DFT results

Crystal; System; Functional; Remark; Newly formed Ru-H bond length in the product [angstrom]
amorphous Si3N4 with 4.3 NH2 and 4.3 NH per nm², carrying the product of N-H* + Ru(C6H6)(chd) → N-Ru(C6H6)(chd·H)*; reaction Ru(C6H6)(chd·H)* + H2 → Ru(chd·H)(H2)* + C6H6 (with the co-reactant's H-H bond parted), in-plane cell area 1.16 nm²; r²SCAN+rVV10; "its edge-sharing tetrahedra may be unusually reactive; one patch of a glass that a learned potential made; the precursor's own reaction is doubtful; the slab has a lower form"; 1.53
hydroxylated monoclinic ZrO2(-111), with 4.5 bridging OH per nm², carrying the product of O-H* + Ru(tmm)(CO)3 → O-Ru(CO)3(tmm·H)*; reaction Ru(CO)3(tmm·H)* + H2 → RuH(CO)3* + tmm·H2, in-plane cell area 1.33 nm²; r²SCAN+rVV10; -; 1.63